First-principles data

diamond cubic silicon, $\mathrm{Ga_{Si}}$–$\mathrm{In_{Si}}$ complex, charge -1, spin 1/2, about C3v symmetry, nucleus: In with 3 Si at 2.52 Å and 1 Ga at 2.68 Å, part of the defect, 2.68 Å from the atom with the most spin by PBEsol on HSE06 geometries -> net spin on the atom (in its Voronoi cell) 0.187 electrons